We ran r²SCAN on Mn transport along the (11-22)/[1-100] symmetric tilt grain boundary in hexagonal close-packed Ru (remark: this method missed its lab check) and found that its diffusion activation energy along [1-100], including any defect formation is 4.16 eV, its diffusion activation energy along [11-2-3], including any defect formation is 3.47 eV, its change in diffusion activation energy from bulk to boundary (direction of lowest activation energy) is -1.51 eV and its activation enthalpy of s·δ·Dgb relative to volume diffusion, lowest-energy direction is -1.69 eV.
We ran r²SCAN on C diffusion along the Cu(111)/Ta-terminated WC-type TaN(0001) coincidence interface (matched at 4:3 surface cells, rotated by 30°, TaN strained by -0.6% and -0.6%) (remark: this method missed its lab check; an idealized interface; some host atoms leave their sites in the lowest form) and found that its diffusion activation energy along [-101], including any defect formation is 0.36 eV, its diffusion activation energy along [1-21], including any defect formation is 0.36 eV, its change in diffusion activation energy from bulk to boundary (direction of lowest activation energy) is -0.79 eV and its activation enthalpy of s·δ·Dgb relative to volume diffusion, lowest-energy direction is -2.82 eV.
When H diffusion in bulk Cu is calculated with r²SCAN (remark: this method missed its lab check), the Ea (diffusion, incl. any defect formation) is 0.36 eV.
We ran r²SCAN on volume diffusion of rhenium in rhodium (remark: this method missed its lab check; not relaxed in its magnetic state) and found that its Ea (diffusion, incl. any defect formation) is 4.43 eV.
We ran r²SCAN on grain boundary diffusion of Si in bcc W along the Σ5(210)[001] symmetric tilt boundary (remark: this method missed its lab check) and found that its diffusion activation energy along [1-20], including any defect formation is 4.58 eV.
When Si self-diffusion along the Σ9 (221)[1-10] symmetric tilt grain boundary in diamond-cubic Si (charge 0) is calculated with DD-PBE0 (remark: not checked against measurements), the diffusion activation energy along [1-10], including any defect formation is 3.19 eV and the diffusion activation energy along [11-4], including any defect formation is 3.97 eV.
When W diffusion along the Σ3 (110) twist grain boundary in bcc Mo is calculated with RPBE (remark: the same calculation in r2SCAN missed its lab check), the diffusion activation energy along [1-12], including any defect formation is 3.69 eV, the diffusion activation energy along [1-1-1], including any defect formation is 3.53 eV, the change in diffusion activation energy from bulk to boundary (direction of lowest activation energy) is -0.68 eV and the activation enthalpy of s·δ·Dgb relative to volume diffusion, lowest-energy direction is -0.67 eV.
We ran RPBE on In diffusion along the coincidence interface of Ru(0001) with Ti-terminated TiN(111) (matched at 16:13 surface cells, rotated by 13.9°, TiN strained by 0.3% and 0.3%) (remark: the same calculation in r2SCAN missed its lab check; an idealized interface) and found that its diffusion activation energy along [2-1-10], including any defect formation is 3.54 eV, its diffusion activation energy along [01-10], including any defect formation is 3.54 eV, its change in diffusion activation energy from bulk to boundary (direction of lowest activation energy) is -0.89 eV and its activation enthalpy of s·δ·Dgb relative to volume diffusion, lowest-energy direction is -1.61 eV.